Simulation summary

At the r2SCAN+rVV10 on rescaled r2SCAN geometries level, the bound S–vacancy pair, with the vacancy on the Ir site, in intermetallic IrAl (Pm-3m, cubic) (remark: not checked against measurements; the real crystal is probably full of vacancies, unlike this ideal one; the small cell strains the interstitial, raising its energy) shows a log10 of the vacancies per host atom needed to trap half of the S (100 °C) of -52.1, a log10 of the vacancies per host atom needed to trap half of the S (400 °C) of -29.2 and a log10 of the vacancies per host atom needed to trap half of the S (800 °C) of -18.5.
According to RPBE on rescaled r2SCAN geometries, the bound S–vacancy pair, with the vacancy on the Si site, in ruthenium monosilicide (Pm-3m, cubic) (remark: not checked against measurements; the small cell strains the interstitial, raising its energy) has a log10 of the vacancies per host atom needed to trap half of the S (100 °C) of -57.3, a log10 of the vacancies per host atom needed to trap half of the S (400 °C) of -31.8 and a log10 of the vacancies per host atom needed to trap half of the S (800 °C) of -19.9.